* Rb2TiTeSe2 [C2/m]: r²SCAN+rVV10 electrons per atom (filled shells, Te 5p) 4.8, band centre from the valence band top (filled shells, Te 5p) -0.83 eV, electrons per atom (filled shells, Se 4p) 4.8, band centre from the valence band top (filled shells, Se 4p) -1.83 eV